First-principles data

formula  space group  case  method  computed smallest direct gap [eV]  observed
B1 ZnO  -  uniaxially strained by -1.5% along [001]  DD-RSH-CAM  4.625  unstrained ZnO (P63mc): band gap 3.3 eV (298 K)
cubic Li$_{2}$BiIO$_{6}$  Fm$\bar{3}$m, No. 225  -  evGW0@r2SCAN  4.313  -